Calculated properties

Calculations on B2 YCd (r2SCAN-optimized geometry) with HSE06 yield a ρλ at constant λ of 13.1 ×10⁻¹⁶ Ω m². Calculations on Ti₂PbC MAX phase (r2SCAN-optimized geometry) with LAK yield an a-axis ρ₀λ figure of merit in the constant-mean-free-path approximation of 9.42 ×10⁻¹⁶ Ω m², a resistivity–mean free path product for transport along c, constant-λ approximation of 36.6 ×10⁻¹⁶ Ω m² and a ρλ product (constant mean free path, from the direction-averaged conductivity) of 12.5 ×10⁻¹⁶ Ω m². Calculations on rock-salt yttrium monosulfide with TASK (remark: not checked against measurements) yield a ρλ at constant λ of 10.0 ×10⁻¹⁶ Ω m². Calculations on orthorhombic Ba₃Hg₁₀In (Immm) (r2SCAN-optimized geometry with lattice parameters a < b < c) with LAK yield an a-axis ρ₀λ figure of merit in the constant-mean-free-path approximation of 23.5 ×10⁻¹⁶ Ω m², a (ρ₀λ)_b, constant mean free path of 38.3 ×10⁻¹⁶ Ω m², a resistivity–mean free path product for transport along c, constant-λ approximation of 28.6 ×10⁻¹⁶ Ω m² and a ρλ product (constant mean free path, from the direction-averaged conductivity) of 29.0 ×10⁻¹⁶ Ω m². With r2SCAN, we obtain for Mo2As3 (C2/m) (r2SCAN structure, axes b < c < a) a ρλ product (constant mean free path, from the direction-averaged conductivity) of 33.8 ×10⁻¹⁶ Ω m². With LAK, we obtain for rhombohedral Na₅Sn₂ (R3̄m) (r2SCAN-optimized geometry) an a-axis ρ₀λ figure of merit in the constant-mean-free-path approximation of 30.9 ×10⁻¹⁶ Ω m², a resistivity–mean free path product for transport along c, constant-λ approximation of 49.7 ×10⁻¹⁶ Ω m² and a ρλ product (constant mean free path, from the direction-averaged conductivity) of 35.4 ×10⁻¹⁶ Ω m². With LAK, we obtain for hexagonal YAuSn (P6₃mc) (r2SCAN-optimized geometry) an a-axis ρ₀λ figure of merit in the constant-mean-free-path approximation of 104 ×10⁻¹⁶ Ω m², a resistivity–mean free path product for transport along c, constant-λ approximation of 193 ×10⁻¹⁶ Ω m² and a ρλ product (constant mean free path, from the direction-averaged conductivity) of 123 ×10⁻¹⁶ Ω m². With r2SCAN with spin–orbit coupling, we obtain for monoclinic RhZn₁₃ (C2/m) (crystal structure from r²SCAN, lattice constants ordered c < b < a) a ρλ product (constant mean free path, from the direction-averaged conductivity) of 15.6 ×10⁻¹⁶ Ω m². With HSE06, we obtain for A15 V₃Ir (Pm3̄n) (r2SCAN-optimized geometry) a ρλ at constant λ of 15.8 ×10⁻¹⁶ Ω m². Calculations on Cs2AgAuCl6 (Fm-3m) (r2SCAN structure) with HSE06 (remark: without dispersion, so weakly bound layers or chains may lie too far apart) yield a ρλ at constant λ of 38.2 ×10⁻¹⁶ Ω m². Calculations on Nb3Al2C (P4132) (r2SCAN structure) with PBEsol yield a ρλ at constant λ of 36.6 ×10⁻¹⁶ Ω m². With HSE06, we obtain for CrB-type HfPt (geometry optimized at the r²SCAN level, axis convention a < c < b) (remark: the lattice has imaginary phonons at 295 K in one or more functionals) an a-axis ρ₀λ figure of merit in the constant-mean-free-path approximation of 13.2 ×10⁻¹⁶ Ω m², a (ρ₀λ)_b, constant mean free path of 20.7 ×10⁻¹⁶ Ω m², a resistivity–mean free path product for transport along c, constant-λ approximation of 21.3 ×10⁻¹⁶ Ω m² and a ρλ product (constant mean free path, from the direction-averaged conductivity) of 17.5 ×10⁻¹⁶ Ω m². With r2SCAN, we obtain for orthorhombic La₂Ni₂Zn (Immm) (r2SCAN-optimized geometry with lattice parameters a < b < c) an a-axis ρ₀λ figure of merit in the constant-mean-free-path approximation of 12.4 ×10⁻¹⁶ Ω m², a (ρ₀λ)_b, constant mean free path of 14.7 ×10⁻¹⁶ Ω m², a resistivity–mean free path product for transport along c, constant-λ approximation of 24.6 ×10⁻¹⁶ Ω m² and a ρλ product (constant mean free path, from the direction-averaged conductivity) of 15.8 ×10⁻¹⁶ Ω m². Calculations on hexagonal LiIr (P6̄m2) with LAK (remark: not checked against measurements) yield an a-axis ρ₀λ figure of merit in the constant-mean-free-path approximation of 5.45 ×10⁻¹⁶ Ω m², a resistivity–mean free path product for transport along c, constant-λ approximation of 935 ×10⁻¹⁶ Ω m² and a (ρ₀λ)_avg, average over transport directions, constant mean free path of 8.15 ×10⁻¹⁶ Ω m². With HSE06, we obtain for C15 Al2Ca (Fd-3m) (r2SCAN structure) a ρλ at constant λ of 11.5 ×10⁻¹⁶ Ω m². With r2SCAN, we obtain for hexagonal CaGa₂ (P6₃/mmc) (r2SCAN-optimized geometry) an a-axis ρ₀λ figure of merit in the constant-mean-free-path approximation of 69.6 ×10⁻¹⁶ Ω m², a resistivity–mean free path product for transport along c, constant-λ approximation of 137 ×10⁻¹⁶ Ω m² and a ρλ product (constant mean free path, from the direction-averaged conductivity) of 83.3 ×10⁻¹⁶ Ω m².